First-principles data

formula, space group, theory, result
intermetallic BaZn₂Sn₂, I4/mmm, r2SCAN meta-GGA, quadrupole coupling size (Zn) 12.0 MHz; highest NQR line (Zn) 3.61 MHz; field gradient Vzz (Sn) -20.5 ×10²¹ V/m²; field gradient's asymmetry (Sn) 0.00
TiTa2B2, P4/mbm, r2SCAN meta-GGA, quadrupole coupling size (Ta) 629 MHz; highest NQR line (Ta) 129 MHz; field gradient Vzz (B) 0.14 ×10²¹ V/m²; field gradient's asymmetry (B) 0.22; quadrupole coupling size (B) 0.133 MHz; highest NQR line (B) 0.067 MHz